Computed values

Q: What does DFT-r2SCAN give for V8Cr3W (space group C2/m)?
A: The bulk modulus B0 is 218 GPa.

Q: What does DFT-HSE06 give for a (100)-oriented surface of lithium hexafluoroplatinate(IV) (Li2PtF6) (space group P4_2/mnm) (d_slab = 7.0 Å)?
A: The VBM depth below vacuum is 8.75 eV.

Task: estimate the DFT-r2SCAN result for tellurium replacing iodine (TeI) (next to 1 Bi, 4 I, 4 O and 4 Y) in a sheet of YBiO2I2 (sublattice concentration 1/8) (remark: doubtful).
Answer: work function 6.37 eV

Task: estimate the HSE06+D3(BJ) result for a neutral sulfur monovacancy (VS) in CdHg2S2Se (space group C2) (24-site supercell).
Answer: calculated largest spacing between adjacent energy levels near the Fermi level 1.846 eV and calculated energy gap between occupied and unoccupied states 1.846 eV

Q: What does r2SCAN+rVV10 give for calcium replacing lutetium (CaLu) in LuO2 (space group C2/m) (sublattice concentration 1/8)?
A: The net spin magnetization integrated over the cell is 1 μB and the maximum atom-resolved spin moment is 0.103 μB.

Task: estimate the DFT-PBEsol result for Fe substituting for Cu in chalcopyrite CuBSe2 (space group I-42d) (1 in 8).
Answer: net spin magnetization integrated over the cell 3 μB and maximum atom-resolved spin moment 2.476 μB

Task: estimate the DFT-PBEsol result for Cu2Sb-type MnAlGe (space group P4/nmm).
Answer: shear sound speed (polycrystalline) 3.311 km/s and θD from elastic constants 452.5 K

Task: estimate the DFT-r2SCAN result for La3Co2Ni4 (space group C2/m).
Answer: formation energy per atom -0.10 eV atom⁻¹

Q: What does HSEsol give for antimony replacing arsenic (SbAs) in CuCo2As2O8 (space group P-1) (sublattice concentration 1/8)?
A: The calculated energy gap between occupied and unoccupied states is 2.466 eV, the net spin magnetization integrated over the cell is 28 μB and the maximum atom-resolved spin moment is 2.664 μB.

Q: What does HSE06+D3(BJ) give for sulfur replacing antimony (SSb) in SbAs3Te6 (space group P2_1/m) (sublattice concentration 1/4) (remark: doubtful: it includes the strain energy of another functional's geometry)?
A: The energy of substitution is 1.43 eV.

Task: estimate the DFT-PBEsol result for neutral interstitial gallium (Ga_i) in ordered Ga0.2Al0.8P0.8As0.2 (space group Cm) (30-atom cell, μi = μi(pure element)).
Answer: E_f 3.00 eV

Task: estimate the r2SCAN+D3(BJ) result for the (10-10) surface of CaC6 (space group R-3m) (5.0 Å film) (remark: doubtful).
Answer: work function 3.37 eV